Compound  System  Functional  Remark  Result
bare InP(110)  etch step CH2F2(g) → CH2F (on 1 P) + F (on 1 In) (CH2F2 breaking its C-F bond), 1.47 nm² cell  transition-state theory on r²SCAN+rVV10  not checked against measurements  log10 of the rate of crossing the barrier in s⁻¹ (from the gas at 1 Torr, per free site, 25 °C) -6.2; log10 of the rate of crossing the barrier in s⁻¹ (from the gas at 1 Torr, per free site, 250 °C) -2.8; log10 of the rate of crossing the barrier in s⁻¹ (from the gas at 1 Torr, per free site, 600 °C) -0.8; log10 of the rate constant of crossing the barrier in s⁻¹ (from the adsorbed state, 25 °C) -2.2; log10 of the rate constant of crossing the barrier in s⁻¹ (from the adsorbed state, 250 °C) 3.8; log10 of the rate constant of crossing the barrier in s⁻¹ (from the adsorbed state, 600 °C) 7.0
a-InGaZnO4 model prepared by cooling at 3 K/ps  O atom (bonded to 1 In, 1 Ga and 2 Zn; 3.80 Å from the defect) at an O vacancy (charge +2; the missing O was bonded to 2 In and 1 Ga; nearest metals Ga at 2.3 Å, In at 2.5 Å, Zn at 2.6 Å, In at 2.9 Å and Zn at 3.2 Å)  r2SCAN meta-GGA  such values missed their lab check; a learned potential made the glass; includes a lasting rearrangement of the glass  quadrupole coupling C_Q of ¹⁷O -3.17 MHz; field-gradient asymmetry η 0.83
Ta–O bond scission in TaO(OH)2-OTaO(OH)2, a molecular model of Ta2O5, via acidic hydrolysis with H3O⁺ in water  1 M etchant, +3 explicit H2O, hydrolytic cleavage  LC-ωPBE-D3(BJ)/SMD//B3LYP-D4  this method missed its lab check; the metal has fewer neighbors than in many solids, so may react far more easily than its film; the metal may hold too few waters; ωB97M-V's barriers on metals are below measured ones; forms with a further bridge, which can be much lower, were left out  Gibbs energy barrier at 25 °C (largest rise from the reactants or any minimum reached first) 69.0 kJ/mol; log10 of the Eyring rate per bond in s⁻¹ (25 °C, 1 mol/L of etchant) 0.7
BF* → B* + F* on Ir(100)  -  r²SCAN+rVV10//rev-vdW-DF2  the same calculation in rev-vdW-DF2 missed its lab check  activation barrier from the adsorbed reactant 1.99 eV
reaction of aqueous OH⁻ with SiH2(NH2)-H (H-rich nitride or polysilazane cluster) that breaks the Si-H bond  1 M etchant, 3 more waters treated explicitly, associative channel  LC-ωPBE-D3(BJ)/SMD//B3LYP-D4  this method missed its lab check  Gibbs energy barrier at 25 °C (largest rise from the reactants or any minimum reached first) 49.2 kJ/mol; log10 of the Eyring rate per bond in s⁻¹ (25 °C, 1 mol/L of etchant) 4.2
amorphous In-Ga-Zn oxide (In:Ga:Zn = 5:1:6)  O atom (bonded to 2 In and 2 Zn; 3.86 Å from the defect) at an O vacancy with one H 2.4 Å away (charge -1; as H on metal; the missing O was bonded to 1 In and 2 Zn; the metals nearest to the vacant site are Zn at 1.5 Å, Zn at 1.6 Å, In at 2.4 Å, Zn at 2.8 Å and Zn at 2.9 Å)  HSE06 on r²SCAN geometries  such values missed their lab check; a learned potential made the glass; it may ionize in a larger cell; metals trap two of the electrons, and in HSE06 such forms are almost never as stable as charge +1  quadrupole coupling C_Q of ¹⁷O 6.46 MHz
reaction Ni(iPr-dad)2* → Ni(CH3CH(CH3)NCHCHNC(CH3)CH3)(iPr-dad)* + H* on Ni/Si-terminated NiSi(111) precovered with 7.8 Ni per nm²  1.54 nm² cell, iPr-dad: 1,4-diisopropyl-1,4-diazabutadiene  r²SCAN+rVV10//rev-vdW-DF2  the same calculation in rev-vdW-DF2 missed its lab check on clean surfaces' barriers; the barrier may be too high, as the path starts above the reactants' lowest state  activation barrier from the adsorbed reactant 1.20 eV; energy of the transition state relative to the gas-phase reactant -2.24 eV
amorphous oxide with a metal composition of In:Ga:Zn = 3:2:1  O atom (neighbours Ga at 1.80 Å (which has 4 O), Ga at 1.89 Å (3 O), Zn at 1.94 Å (4 O); 3.0 Å from the defect) at an O vacancy (charge 0; the missing O was bonded to 1 In, 1 Ga and 1 Zn; nearest metals Zn at 1.5 Å, Ga at 1.7 Å, In at 2.5 Å, In at 3.1 Å and Ga at 3.4 Å)  HSE06 ΔSCF on r²SCAN geometries  not checked against measurements; a learned potential made the glass  core-level O 1s binding-energy shift (relative to its element's mean in the defect-free film) 0.15 eV
H interstitial near where pseudomorphic Al0.5Ga0.5N meets the (0001) face of GaN  Al0.5Ga0.5N on N-face GaN(000-1), interface 2, 5.1 Å deep in the GaN, 1 N neighbours for q = +1, 3 Ga for q = -1  HSE06 hybrid DFT  one site in one model; shallow levels aren't counted; its depth differs with its charge  stable charge with the Fermi level at the VBM of GaN 1 e; stable charge with the Fermi level at the CBM of GaN -1 e
gas-phase ion-pair formation e⁻ + SeMe(NHtBu) → Se(NHtBu)⁺ + CH3⁻ + e⁻  -  B2GP-PLYP-D3(BJ)//ωB97X-D3(BJ)  not checked against measurements  thermochemical threshold energy at 0 K 9.88 eV
a-SiO2 terminated by OH at an areal density of 4.1 nm⁻²  band of the rock of CH2 bonded to C and N (mixed with the rock of CH3 bonded to C; one mode per cell) at the reacting site after the step O-H* + (O)2Hf(NEtMe)2* → (O)3Hf(NEtMe)* + HNEtMe (earlier: Hf(NEtMe)4 binds at O-H and loses NEtMe as HNEtMe, then the grafted group loses NEtMe as HNEtMe to another O-H), simulation cell of 1.5 nm²  DFT (PBEsol)  not checked against measurements; one small patch, and a learned potential made the glass; the product may have lower forms; rough, from few k-points  infrared intensity (per cell, summed over both in-plane directions) 1.6 km/mol
an As dangling bond (backed by two Ga and one Al) with added OH near the interface of Al2O3 on As-terminated GaAs(001)  1.0 Å into the GaAs from interface 2, the lower As-terminated (001) face of GaAs against Al2O3  HSE06 hybrid DFT  one site in one model; the passivant also bonds to other atoms  net spin moment (charge state 0) 0.00 μB